## AuAl (space group P21/m), rearranged defect that replaces one Au with N, cell with β = 92°
r2SCAN + defect scattering theory results
remark: not checked against measurements; less reliable, as a host atom has left its site
isotropic average of the dilute-limit defect resistivity per at.%: 26.6 μΩ cm per at.%
dρ_0,a/dc (c → 0): 36.8 μΩ cm per at.%
b-axis residual resistivity per atomic percent in the dilute limit: 27.4 μΩ cm per at.%
c-axis residual resistivity per atomic percent in the dilute limit: 15.7 μΩ cm per at.%

## CuAl (space group C2/m), interstitial F next to a vacancy of Cu, vacancy on the 4i Cu site whose nearest neighbor is Al at 2.38 Å, cell with β = 125°
PBEsol + defect scattering theory results
remark: not checked against measurements
isotropic average of the dilute-limit defect resistivity per at.%: 15.2 μΩ cm per at.%